Computed values

- (001)-oriented Y3Se2S2 surface (space group C2/m), 6.8-Å-thick slab: GGA-PBEsol work function Φ 4.0 eV
- Ir4Rh (space group R-3m), (10-11) surface, 9.3 Å film: GGA-PBEsol work function Φ 5.3 eV
- (001)-oriented YbPtGe surface (space group Pnma), 7.4-Å-thick slab: TM work function Φ 3.1 eV
- CaYPt2, (110) film, slab thickness of about 10 Å, indexed in the ordered cell, Ca atoms nearest the surface replaced with Sc: r²SCAN work function Φ 3.5 eV
- Fe5CoNi4, (110) film, about 8 Å thick ({310} on the underlying tetragonal axes), with Mn for the outermost Fe: GGA-PBEsol work function Φ 4.1 eV
- (100)-oriented ordered GaAs0.5Sb0.5 surface (space group P21), 11.4-Å-thick slab: HISS+SOC work function Φ 4.7 eV
- TaRh2 (space group I41/amd), (001) surface, 12.0 Å film: r²SCAN work function Φ 4.8 eV
- (110)-oriented Y2PdAg surface (space group P4/mmm), 5.0-Å-thick slab: r²SCAN work function Φ 3.0 eV
- (110)-oriented Nb2Sn3 surface (space group Cmce), 11.2-Å-thick slab: r²SCAN work function Φ 4.5 eV
- Sc3NiAl3Si2, (10-10) film, slab thickness of about 11 Å, indexed in the ordered cell, Sc atoms nearest the surface replaced with Ti: HSE06 work function Φ 3.8 eV
- (100)-oriented ScNiAlN surface (space group P4/nmm), 6.6-Å-thick slab: r²SCAN+rVV10 work function Φ 3.7 eV
- (11-20)-oriented RuPt surface (space group R-3m), 4.1-Å-thick slab: GGA-PBEsol work function Φ 5.1 eV